DFT results

formula; system; theory; remark; result
O vacancy near where Al2O3 meets the (0001) face of 4H-SiC; 5.4 Å into amorphous Al2O3 from interface 1 (Si face, (0001), of 4H-SiC), site bonded to 3 Al; r2SCAN; "one site in one model; a metastable level in HSE06; includes a wider rearrangement of the stack; a lower structure may be missing; the same calculation in HSE06 missed its lab check"; +2/+1 trap level above the valence band edge of 4H-SiC 0.07 eV
(010) YF3; reaction Y* + PMe3(g) → Y(PMe3)* at a top Y atom (originally bonded to 8 F), simulation cell with a 1.66 nm² cross-section parallel to the surface; ωB97M-V//r²SCAN+rVV10; not checked against measurements; reaction energy of ligand uptake -1.04 eV
gas-phase dissociative electron attachment e⁻ + PtHMe3 → PtHMe2 + CH3⁻; -; CCSD(T)//ωB97X-D3(BJ); not checked against measurements; thermochemical threshold at 0 K 1.83 eV
amorphous In-Ga-Zn oxide (In:Ga:Zn = 5:1:3); "O atom (neighbours Ga at 1.81 Å (which has 4 O), Zn at 1.92 Å (4 O), In at 2.11 Å (5 O); 2.8 Å from the defect) at an O vacancy (charge 0; the missing O was bonded to 2 In, 1 Ga and 1 Zn; nearest metals Ga at 1.8 Å, In at 2.1 Å, In at 2.1 Å, Zn at 2.5 Å and Ga at 3.5 Å), 1 eV broadening, energy scale calibrated to ZnO's measured peak"; LAK with a full core hole on r²SCAN geometries; "such values missed their lab check; a learned potential made the glass"; "O K-edge onset energy (σ = 0.25 Mb) 531.84 eV; center of mass of the O K-edge XAS spectrum between 528 and 548 eV 538.63 eV; O K-edge XANES peak energy (peak 1 of 3) 532.8 eV; absorption peak position E_peak at the O K edge (peak 2 of 3) 534.2 eV; O K-edge XANES peak position (peak 3 of 3) 537.4 eV"
gas-phase reaction TiH3 → TiH2 + H; -; CCSD(T)//PBE0-D3(BJ); not checked against measurements; reaction enthalpy for bond cleavage at 298 K 261.8 kJ/mol
clean (100)-oriented TiN surface; "bis(ethylbenzene)molybdenum adsorbed on a full inhibitor layer of trimethoxy(propyl)silane (bound by Si(nPr)(OMe)3 → SiC5H13O2* + CH3O*; 1.7 per nm²), surface cell area 1.78 nm², p = 10 Pa"; transition-state theory on rev-vdW-DF2//r²SCAN+rVV10; "not checked against measurements; with estimated vibrations"; log₁₀ of the equilibrium fractional surface coverage of the undissociated molecule at 250 °C, reactions excluded -10.8
amorphous In-Zn-O with In:Zn = 1:3; "In atom (with a share of the trapped electrons; neighbours O at 2.08, 2.16 and 2.20 Å; nearest metal Zn at 2.57 Å; 4.0 Å from the defect) at interstitial H (charge -1; as a hydroxyl; nearest metals Zn at 2.2 Å, Zn at 2.3 Å, Zn at 2.4 Å, Zn at 2.6 Å and In at 2.8 Å)"; r2SCAN; "a learned potential made the glass; it may ionize in a larger cell; metals trap two of the electrons, and in HSE06 such forms are almost never as stable as charge +1"; gain ΔN_s in sphere-integrated s-state occupation, referenced to the same atom in the defect-free system 0.21
pseudomorphic Ir on TiN(111), with a full layer of O in the places of the next N; 1 monolayer; r²SCAN+rVV10; an idealized termination; "electron work function 4.87 eV; shortest interfacial bond length to substrate O 1.97 angstrom; Bader charge q per atom, first atomic layer 0.19 e; absolute Hirshfeld spin moment per atom of the top layer 0.00 μ_B; d-band centre of the outermost atomic layer, referenced to the Fermi energy -1.38 eV"
the aqueous cleavage of the Si-N bond of Si(OH)3-N(SiH3)2 (a cluster model of silicon nitride) by water (helped by H2PO4⁻); 3 further explicit waters, etchant at 1 mol/L, associative path; ωB97M-V/SMD//B3LYP-D4; this method missed its lab check; "reactant-complex free energy at 25 °C, referenced to the free reactants 5.8 kJ/mol; ΔG‡(TS1) vs. separated reactants (Si–O formation, 25 °C) 82.3 kJ/mol; Gibbs free energy change for forming the intermediate adduct from the separated reactants at 25 °C 70.1 kJ/mol; product-complex free energy at 25 °C, referenced to the free reactants -20.5 kJ/mol"
InGaZnO4 with an amorphous structure; "O atom (bonded to 2 In and 1 Ga; to 2 In and 2 Ga without the defect; 2.37 Å from the defect) at interstitial H (charge -1; as a hydroxyl; nearest metals Ga at 2.4 Å, Zn at 2.7 Å, In at 2.7 Å, Ga at 2.9 Å and Ga at 3.0 Å)"; LAK on r²SCAN geometries; "such values missed their lab check; a learned potential made the glass; metals trap two of the electrons, and in HSE06 such forms are almost never as stable as charge +1; includes a lasting rearrangement of the glass; the sign means little, as η is near 1"; oxygen-17 quadrupolar coupling C_Q -4.06 MHz
amorphous In-Zn oxide (In:Zn = 1:1); In atom (bonded to 6 O at 2.15 to 2.23 Å), defect-free, quenched sample 3; r²SCAN with semicore states; "such values missed their lab check, which had only other elements; a learned potential made the glass"; QCC C_Q for In-115 -112 MHz
breaking of the germanium-germanium bond in GeH2(GeH3)-GeH3 (a molecular model of germanium) by the H2F3⁻ ion in water; adduct-free direct pathway, 1 M etchant, 3 added explicit waters; r²SCAN-D4/SMD//B3LYP-D4; this method missed its lab check; "reactant-complex free energy at 25 °C, referenced to the free reactants 28.5 kJ/mol; transition-state free energy relative to infinitely separated reactants at 25 °C (Ge–F bond forms as Ge–Ge bond breaks, with 3 H transfers) 141.4 kJ/mol; product-complex free energy at 25 °C, referenced to the free reactants 43.3 kJ/mol"
SiHMe3 adsorbed on amorphous SiO2 with 4.1 OH per nm²; coverage 0.69 per nm², intact; r²SCAN+rVV10; "one small patch, and a learned potential made the glass; the surface is metastable, as it has a lower form"; "shortest adsorbate-surface H···H contact (non-bonded) 1.98 angstrom; largest Δd(Si-H) on adsorption 0.019 angstrom"
nitrogen incorporated in place of oxygen in an amorphous oxide of In, Ga and Zn in the atomic ratio 1:3:2; charge +1, as N bonded to an O, with O bonded to Ga at 1.94 Å, In at 2.37 Å, and N bonded to Zn at 1.89 Å, Ga at 1.91 Å, Zn at 2.09 Å; r2SCAN; a learned potential made the glass; "O–N bond distance 1.542 angstrom; harmonic frequency of the defect's highest localized mode with the host clamped 766 cm-1; Bader effective charge of that O -0.93 e; Bader effective charge of that N -0.92 e"
Ru(C2H4)Cp(CO)2 adsorbed on Ru(10-11); -; rev-vdW-DF2; "a ligand is bound by another atom than usual; some starts fell apart, so it may be short-lived"; "minimum Ru(ads)-Ru(surf) bond distance 2.63 angstrom; minimum adsorbate–surface C–Ru distance 2.00 angstrom; longest intra-adsorbate Ru-C bond length 2.51 angstrom; length of the longest C-C bond within the adsorbed species 1.48 angstrom; d(Ru–H) in the adsorbate 2.01 angstrom; d(Ru–O) in the adsorbate 2.26 angstrom"
the gas-phase dissociative electron attachment e⁻ + AlMe(OtBu) → Al(OtBu) + CH3⁻; -; PBE0-D3(BJ)//ωB97X-D3(BJ); not checked against measurements; thermochemical threshold at 0 K 1.53 eV
Si(100)-(2×1), with one NH2 and one H on each dimer, and every NH2 on the same side of the row; Cl atom (bonded to Si of the surface) of reacted ClF3 (split into Cl (on Si) and 3 × F (on Si)), coverage 0.85 per nm²; HSE06 ΔSCF on r²SCAN+rVV10 geometries; "not checked against measurements; other products may be lower"; shift in Cl 2p3/2 core ionisation energy relative to chlorine attached to 3 F in ClF3 gas -9.01 eV
clean (110)-oriented NiAl surface; "reaction Hf(NMe2)4 → C8H23HfN4* + H* (by C-H scission; Hf(NMe2)4 = tetrakis(dimethylamido)hafnium), cell footprint 0.92 nm²"; r²SCAN+rVV10; "this method missed its lab check on barriers; crowded by its periodic images"; "ΔE‡ (from the adsorbed state) 0.95 eV; TS energy relative to separated reactants -1.49 eV"
gaseous SiF2(OiPr); name: difluoro(isopropoxo)silicon; ωB97X-D3(BJ); -; energy of zero-point vibrations 2.869 eV
amorphous In-Ga-O with In:Ga = 1:5; "Ga atom (neighbours O at 1.82, 1.86, 1.99 and 2.03 Å; nearest metal Ga at 2.81 Å; 1.82 Å from the defect) at an O vacancy (charge +1; the missing O was bonded to 3 Ga; nearest metals Ga at 1.6 Å, Ga at 1.8 Å, Ga at 2.1 Å, Ga at 3.2 Å and Ga at 3.9 Å)"; HSE06 on r²SCAN geometries; "not checked against measurements; a learned potential made the glass; this method's Ga and In couplings were 30 to 70% too small in two measured radicals; the isotropic part lacks core polarization; this form is never the stable one in HSE06"; "⁶⁹Ga isotropic HFC constant 637 MHz; principal value of A(⁶⁹Ga) with the smallest magnitude 597 MHz; principal value of A(⁶⁹Ga) with the second-largest magnitude 599 MHz; largest-magnitude principal value of the ⁶⁹Ga hyperfine tensor 713 MHz"
SiO2 on Si0.75Ge0.25(001) pseudomorphic to Si; Si dangling bond (backed by two Si and one Ge, a centre of the Pb family) near the interface, 0.9 Å into the Si0.75Ge0.25 from interface 1, total charge 0, reaction: Si-H + H2O → Si-OH + H2; r2SCAN; "one path at one site in one model; an end point may not be fully relaxed; the reactants have a lower arrangement; not checked against measurements"; "activation barrier in the forward direction 1.39 eV; reaction energy (negative = exothermic) -0.42 eV"
wurtzite GaN; complex of an O atom occupying a N lattice site and a vacancy on the N sublattice (O_{N}–V_{N}), q = 0; r2SCAN; -; "Ga Bader charge (one atom, 1.0 Å from the defect center) 0.92 e; Ga Bader charge (one atom, 1.9 Å from the defect center) 1.21 e; average net Bader charge of 2 gallium atoms at a distance of 2.5 Å from the defect centre 1.65 e; N Bader charge (one atom, 2.7 Å from the defect center) -1.59 e; average net Bader charge of 2 gallium atoms at a distance of 3.2 Å from the defect centre 1.09 e; Ga Bader charge (one atom, 3.4 Å from the defect center) 1.66 e"
regular C-C bond with added F near the interface of SiO2 on the polar faces of 4H-SiC (model 4); 1.1 Å inside 4H-SiC from interface 1, SiO2/4H-SiC on the (0001) Si face; HSE06; "one site in one model; the passivant doesn't stay bonded at the defect; the defect moves or rebonds away from this site"; "total spin magnetic moment (q = 0) 1 μ_B; shortest interatomic distance from the F atom to a bonded neighbour, H, charge state 0 0.938 angstrom; Q(F) from IAO analysis, charge state 0 -0.51 e; Hirshfeld spin moment of the C atom carrying the most spin, charge state 0 0.57 μ_B"
host Ga-O bond close to the interface of an amorphous HfO2 film on amorphous InGa3Zn2O8; 2.2 Å into the amorphous InGa3Zn2O8 from interface 1, total charge 0, reaction: Ga-O + NH3 → Ga-NH2 + H-O; HSE06 + transition-state theory with a kT/h prefactor; "one path at one site in one model; an end point may not be fully relaxed; more than one step, with one saddle converged; not checked against measurements"; "log10(k_f/s⁻¹) with zero-point energy correction at 125 °C -0.9; log10(k_f/s⁻¹) with zero-point energy correction at 400 °C 5.0"
CH3C(O)CHC(O)CH3(a) + O(a) → CH3C(O)CHC(CH2)O(a) + OH(a) on the Mo(321) slab; acac: acetylacetonate; harmonic transition-state theory on r²SCAN+rVV10//rev-vdW-DF2; the same calculation in rev-vdW-DF2 missed its lab check on barriers; "log10 of the forward rate coefficient in s⁻¹ per surface site at 200 °C, for unit coverages of the reactants -0.5; log10 of the forward rate coefficient in s⁻¹ per surface site at 300 °C, for unit coverages of the reactants 1.9; log10 of the forward rate coefficient in s⁻¹ per surface site at 400 °C, for unit coverages of the reactants 3.6; log10 of the reverse rate constant in s⁻¹ at 300 °C, per site at unit coverages 2.5"
gas-phase ligand exchange Ru(CH3)Cp(CO)2 + AlH3 → RuHCp(CO)2 + AlH2(CH3); -; ωB97X-D3(BJ); -; "d(Ru–H) of the new bond in the first product 1.58 angstrom; Mayer's bond order for the new ruthenium-hydrogen bond in the first-listed product 0.82; charge on Ru in the first product from Hirshfeld population analysis 0.26 e; Al–C internuclear separation for the new bond in the second-listed product 1.95 angstrom; MBO of the newly formed Al–C bond in product 2 1.07; partial atomic charge of aluminum in the second product (Hirshfeld method) 0.52 e"
gaseous Bi(OH)3; name: trihydroxobismuth; ωB97M-V//ωB97X-D3(BJ); -; "O 2p weight in the hole orbital created by vertical ionization 74 %; Bi 6p weight in the hole orbital created by vertical ionization 12 %; Bi 6s weight in the hole orbital created by vertical ionization 11 %; RMS radius of the orbital vacated by vertical ionization 2.0 angstrom"
amorphous Ta2O5 surface bearing 4.7 OH groups per nm²; reaction O-H* + MoO2(acac)2 → O-MoO(OH)(acac)2* (MoO2(acac)2 = bis(acetylacetonato)dioxomolybdenum), cell footprint 1.27 nm²; optB88-vdW//r²SCAN+rVV10; "not checked against measurements; one patch of a glass that a learned potential made; the slab has a lower form"; E(adsorbed products) − E(separated reactants) -1.05 eV
amorphous mixed oxide of indium, gallium and zinc in the atomic proportions 2:3:1; "Ga atom (neighbours O at 1.92, 1.97, 2.00, 2.00 and 2.05 Å; H at 1.78 Å; nearest metal In at 3.01 Å; 1.78 Å from the defect) at interstitial H (charge -1; as H on metal; nearest metals Ga at 1.8 Å, In at 2.0 Å, Ga at 2.8 Å, Ga at 3.0 Å and Ga at 3.2 Å)"; r²SCAN ΔSCF; "not checked against measurements; a learned potential made the glass; usually not the lowest form at this charge; without the cell's charged background, about 0.2 eV higher per unit of positive charge"; core-electron binding energy shift ΔCEBE of Ga 2p from the Ga mean in the defect-free film -0.26 eV
a vacancy of O at the 180° domain wall on (010) in polar orthorhombic (Pca21) HfO2; with the tetragonal pattern reversed and the polar layers in register, which is locally Pbca, at +1% biaxial strain across the polar axis, charge +2, defect at (0.25, 0.25, 0.25) of the non-polar parent's cell, 4-fold O site, one defect per 53 Å² of wall, wall moving with oxygen crossing the cation plane; r²SCAN on r²SCAN+rVV10 geometries; "not checked against measurements; uncorrected for its images' field, which can attract the wall"; "activation energy of the single wall step that crosses the defect, taken in the easier direction 1.362 eV; energy barrier for the DW to step through the point defect, hard direction of motion 1.377 eV; E_a for domain-wall motion past the defect (overall, easy direction) 1.430 eV; overall DW propagation barrier across the defect site (harder direction) 1.431 eV"
bare Cu(111) surface; "reaction Ru(EtCp)2 → C14H17Ru* + H* (by C-H scission; Ru(EtCp)2 = bis(ethylcyclopentadienyl)ruthenium) at a full inhibitor layer of hexafluoroacetylacetone (enol) (bound by Hhfac → C5HO2F6* + ½ H2; 2.7 per nm²), cell footprint 1.48 nm²"; r²SCAN+rVV10; "not checked against measurements; the inhibitors move aside, over an unknown barrier"; "TS energy relative to separated reactants 0.84 eV; ΔE‡ (from the adsorbed state) 1.54 eV; ΔE‡ shift of the TS level by the inhibitor (inhibited − uninhibited, best site on each) 0.88 eV; E(adsorbed products) − E(separated reactants) 0.16 eV"
aqueous oxidation of the Si-Si bond of SiH2(OH)-Si(SiH3)(GeH3)2 (a cluster model of SiGe) by HO2⁻; with 3 extra water molecules treated explicitly, 1 mol L⁻¹ etchant, oxidation via a multistep mechanism; ωB97M-V/C-PCM//B3LYP-D4; this method missed its lab check; "activation free energy at 25 °C (largest rise from the reactants or any earlier minimum) 25.1 kJ/mol; log10 of the per-bond transition state theory rate in s⁻¹ at 25 °C in 1 M etchant 8.4"